Computed values

chalcopyrite ZnSiSb$_2$ (110), 12.8-Å-thick slab | r²SCAN | surface energy 0.6 J/m²
MgLa$_2$NbO$_6$ (11$\bar{2}$0) [R$\bar{3}$], 8.6-Å-thick slab | HSE06 (remark: doubtful: it includes the strain energy of another functional's geometry) | surface energy 0.9 J/m²
Fe$_4$Co$_3$PtNi$_2$ (010) [Amm2], 7.2-Å-thick slab | r²SCAN (remark: doubtful: it includes the strain energy of another functional's geometry) | surface energy 2.4 J/m²
Ni$_4$GeSi$_3$ (010) [Pmn2$_1$], 10.4-Å-thick slab | HISS (remark: doubtful: it includes the strain energy of another functional's geometry) | surface energy 2.5 J/m²
silver nickelate (AgNiO$_2$) [C2/m], (100) surface plane, 10.4-Å-thick slab | r²SCAN (remark: doubtful: the cells may be in different spin or electronic states, so their differences needn't come from the stated change) | surface energy 0.0 J/m²
1T-palladium diselenide (11$\bar{2}$0) [P$\bar{3}$m1], 7.5-Å-thick slab | HISS (remark: doubtful: it includes the strain energy of another functional's geometry) | surface energy 0.7 J/m²
VTa$_2$NbC$_4$ (11$\bar{2}$0) [R3m], 4.6-Å-thick slab | r2SCAN+SOC (remark: doubtful: it includes the strain energy of another functional's geometry) | surface energy 3.4 J/m²
HfAu2Zn [Fm-3m], (110) surface, 9.2 Å film | r²SCAN | surface energy 1.4 J/m²
Hg$_3$SeTe$_2$ (100) [I$\bar{4}$m2], 6.8-Å-thick slab | rSCAN (remark: doubtful: it includes the strain energy of another functional's geometry) | surface energy 0.2 J/m²
CrSi2-type niobium digermanide (0001), 6.8-Å-thick slab | PBEsol | surface energy 2.0 J/m²
BiVO4 [Pbcn], (010) surface, 5.9 Å film | MACE-MPA-0 (machine-learned potential) | surface energy 0.2 J/m²
Rh3Zn2Sb [P-3m1], (11-20) surface, 8.7 Å film | HSE06 (remark: doubtful: it includes the strain energy of another functional's geometry) | surface energy 1.3 J/m²
LaNi$_2$Ga (10$\bar{1}$0) [P6$_3$/mmc], 10.8-Å-thick slab | HSEsol (remark: doubtful: it includes the strain energy of another functional's geometry) | surface energy 1.7 J/m²
Mg$_6$Si$_2$N (111) [Fm$\bar{3}$m], 9.8-Å-thick slab | PET-OMat-S (machine-learned potential) | surface energy 0.7 J/m²
Sr2IrN2 [I4/mmm], (001) surface, 18.6 Å film | r2SCAN+SOC | surface energy 0.8 J/m²
Ti2TaIr [P4/mmm], (110) surface, 6.5 Å film | WC (remark: doubtful: it includes the strain energy of another functional's geometry) | surface energy 2.4 J/m²